formula & space group & case & functional & remark & result \\
\hline
MoW$_{3}$S$_{2}$Se$_{6}$ & No. 8 & S$_{\mathrm{W}}$[0] center (next to 6 Se), 24-site supercell & r2SCAN+D3(BJ) & - & mean outward shift of the defect site's first shell of neighbours 0.046 Å; largest shift of a host atom 0.111 Å \\
hafnium copper silicide Hf$_{2}$CuSi$_{4}$ & No. 63 & (001) face, 7.3 Å slab & DFT-LDA & - & density of states within about 0.2 eV of the Fermi level 0.454 states/eV per atom \\
cinnabar-type CdTe & - & - & GGA-PBEsol & - & theoretical gap between filled and empty levels 0.087 eV \\
intermetallic Mg$_{5}$Pd$_{6}$Sn & No. 10 & - & HSE03 & - & density of states within about 0.4 eV of the Fermi level 0.331 states/eV per atom \\
CoCu5Al & I4mm & - & SevenNet-0 (machine-learned potential) & - & formation energy -0.01 eV/atom \\
Ag3Cu2 & P4/nmm & - & r2SCAN+D3(BJ)-ATM & - & theoretical band gap 0.00 eV \\
Ge$_{3}$S$_{2}$Se$_{4}$ & - & 2D sheet & HSE & doubtful: the result may owe much to the strain of another method's geometry & ionization energy 5.80 eV \\
Mg2AgGaS4 & Fmm2 & - & mTASK & - & median energy of the optical transitions 8.870 eV \\
ilmenite-type ZnGeO$_{3}$ & - & Co$_{\mathrm{Ge}}$ center, substitution level 1/8 & r²SCAN & - & lattice constant a 4.975 Å; lattice constant c 13.81 Å; mean distance from the doped site to its 6 nearest neighbours 1.961 Å; change in volume per atom 0.069 % \\
intermetallic Au$_{2}$Cu$_{3}$Zn$_{3}$ & No. 47 & Zn$_{\mathrm{Au}}$[0] center, 32-site supercell, all Δμ = 0 relative to the elemental phases & HSE & doubtful: it includes the strain energy of another functional's geometry & formation energy 0.30 eV \\
FeSi-type AlPt & - & Pd$_{\mathrm{Al}}$ center, substitution level 1/16 & GGA-PBEsol & - & substitution energy 2.21 eV \\
Ag3Sn & I4/mmm & neutral Ag vacancy (site 2 of 2), 32-atom cell & GGA-PBEsol & doubtful & density of states within about 0.4 eV of the Fermi level 0.275 states/eV per atom \\
intermetallic Ta$_{2}$W(001) slab & No. 139 & 19.5 Å slab & r2SCAN+SOC & - & work function 4.00 eV \\
magnesium zinc tin arsenide MgZnSn$_{2}$As$_{4}$ & No. 82 & Ga$_{\mathrm{Sn}}$ center (site 1 of 2), substitution level 1/10 & r²SCAN & - & theoretical widest gap near the Fermi level 0.655 eV; theoretical gap between filled and empty levels 0.000 eV \\
intermetallic PtAl$_{3}$(100) slab & No. 62 & 10.2 Å slab & DFT-LDA & - & density of states within about 0.2 eV of the Fermi level 0.370 states/eV per atom \\
barium iron tantalum oxide Ba$_{2}$FeTaO$_{6}$ & No. 123 & V$_{\mathrm{O}}$[0] center (next to 1 Fe and 1 Ta), 30-site supercell, all Δμ = 0 relative to the elemental phases & GGA-PBEsol & not the ground state & formation energy 4.24 eV \\